Simulation summary

the reaction Co(EtCp)2* → Co(cyclo[C(CHCH3)CHCHCHCH])(EtCp)* + H* on Si-terminated CoSi2(111) precovered with 5.4 Cl per nm² (1.49 nm² cell) was studied in r²SCAN+rVV10//rev-vdW-DF2 (remark: the same calculation in rev-vdW-DF2 missed its lab check on clean surfaces' barriers), where its transition-state level on the energy profile, with the gas-phase reactant as zero equals -0.88 eV and its difference in gas-referenced transition-state energy between the covered and clean surfaces (covered − clean) equals -0.27 eV.
the reaction Ir(MeCp)(cod)* → Ir(cyclo[C(CH2)CHCHCHCH])(cod)* + H* on Ir(211) precovered with 5.5 H per nm² (1.82 nm² cell, cod: 1,5-cyclooctadiene) was studied in rev-vdW-DF2 (remark: this method missed its lab check on clean surfaces' barriers; the barrier may be far too high, as the path may not begin at the reactant's lowest pose; any barrier to entering the layer is left out), where its transition-state level on the energy profile, with the gas-phase reactant as zero equals -2.31 eV.
Within optB88-vdW//rev-vdW-DF2, the reaction H2O* → OH* + H* on Ru(10-15) precovered with 1.2 dmpd per nm² (1.69 nm² cell, dmpd: 2,4-dimethylpentadienyl) (remark: the same calculation in rev-vdW-DF2 missed its lab check on clean surfaces' barriers; any barrier to entering the layer is left out) is found to have a transition-state level on the energy profile, with the gas-phase reactant as zero of -0.19 eV.
Within r²SCAN+rVV10//rev-vdW-DF2, Al–acac bond scission in Al(acac)(CH₃)₂* yielding Al(CH₃)₂* + acac* on Ni(111) (acac: acetylacetonate) (remark: the same calculation in rev-vdW-DF2 missed its lab check; DFT didn't follow the whole path; the top lies below the separated reactants or products) is found to have a transition-state level on the energy profile, with the gas-phase reactant as zero of -1.13 eV.
chlorine transfer to the surface (NbCl₅* → NbCl₄* + Cl*) on Si-terminated NbSi₂(10-12) with an initial Si adatom density of 13.7 nm⁻² (1.53 nm² cell) was studied in rev-vdW-DF2 (remark: this method missed its lab check on clean surfaces' barriers; the layer has a lower arrangement that the search missed; the surface itself rearranges), where its transition-state level on the energy profile, with the gas-phase reactant as zero equals -1.40 eV and its difference in gas-referenced transition-state energy between the covered and clean surfaces (covered − clean) equals 0.81 eV.
Within r²SCAN+rVV10//rev-vdW-DF2, the dissociation of adsorbed CH₃CH₂I into adsorbed CH₃CHI and H on CH₂CHCH₂-precovered Mo(110) (2.7 CH₂CHCH₂ per nm²) (1.12 nm² cell) (remark: the same calculation in rev-vdW-DF2 missed its lab check on clean surfaces' barriers; the barrier may be too high, as the path starts above the reactants' lowest state; any barrier to entering the layer is left out; a reactant or product has no intact minimum; further bonds break past the saddle) is found to have a transition-state level on the energy profile, with the gas-phase reactant as zero of -0.33 eV.
Within optB88-vdW//rev-vdW-DF2, the surface reaction SiH₃Cl(ads) → SiH₂Cl(ads) + H(ads) on Co/Si-terminated CoSi(100) initially covered with 8.5 Cl adatoms per nm² (1.17 nm² cell) (remark: the same calculation in rev-vdW-DF2 missed its lab check on clean surfaces' barriers; the surface itself rearranges) is found to have a transition-state level on the energy profile, with the gas-phase reactant as zero of 0.82 eV.
Within rev-vdW-DF2, Rh(acac)3* ⟶ Rh(CH₃C(O)CHC(CH₂)O)(acac)2* + H* over Rh(211) at a precoverage of 5.6 CO nm⁻² (1.78 nm² cell, acac: acetylacetonate) (remark: this method missed its lab check on clean surfaces' barriers; any barrier to entering the layer is left out) is found to have a transition-state level on the energy profile, with the gas-phase reactant as zero of -2.00 eV.
Within RPBE//rev-vdW-DF2, the dissociation Si₃H₈* → SiH₃SiHSiH₃* + H* on the mixed Ru/Si-terminated RuSi(110) surface (CsCl structure) precovered with 6.2 CO per nm² (0.97 nm² cell) (remark: the barrier may be too high, as the path starts above the reactants' lowest state) is found to have a transition-state level on the energy profile, with the gas-phase reactant as zero of 1.38 eV and a difference in gas-referenced transition-state energy between the covered and clean surfaces (covered − clean) of 3.03 eV.
Within RPBE//rev-vdW-DF2, the reaction Ru(C6H6)(chd)* → Ru(cyclo[CH2CHCHCHCHCH])(C6H6)* + H* on Al-terminated RuAl(100) precovered with 14.9 Al per nm² (1.61 nm² cell, chd: 1,3-cyclohexadiene) (remark: the barrier may be too high, as the path starts above the reactants' lowest state; the layer is metastable; the barrier may be too low, as DFT didn't follow the whole path) is found to have a transition-state level on the energy profile, with the gas-phase reactant as zero of 1.14 eV and a difference in gas-referenced transition-state energy between the covered and clean surfaces (covered − clean) of -0.20 eV.
the reaction Al(C2H5)3* → Al(C2H5)2* + C2H5* on Al/Ni-terminated NiAl(110) precovered with 1.2 acac per nm² (1.64 nm² cell, acac: acetylacetonate) was studied in RPBE//rev-vdW-DF2, where its transition-state level on the energy profile, with the gas-phase reactant as zero equals 0.80 eV.
Within r²SCAN+rVV10//rev-vdW-DF2, the surface reaction WO₂Cl₂(a) → WO₂Cl(a) + Cl(a) on the Si termination of tetragonal WSi₂(112) in the presence of 8.0 preadsorbed Cl atoms per nm² (1.24 nm² cell) (remark: the same calculation in rev-vdW-DF2 missed its lab check on clean surfaces' barriers; the layer has a lower arrangement that the search missed; the saddle has no imaginary mode on a rigid slab; the surface itself rearranges; the layer rearranges into a higher form than its reference, and a lower one may exist; may include a further rebuilding of the surface) is found to have a transition-state level on the energy profile, with the gas-phase reactant as zero of -0.97 eV and a difference in gas-referenced transition-state energy between the covered and clean surfaces (covered − clean) of 1.57 eV.